First-principles data

At the GGA-PBEsol level, cubic Al1 Nb1 Os2 in No. 225 shows a density of 14.19 g/cm³, a mean distance to the nearest neighbour of 2.669 Å, a lattice constant a of 6.164 Å and a mean distance from the Nb site to its 8 nearest neighbours of 2.669 Å.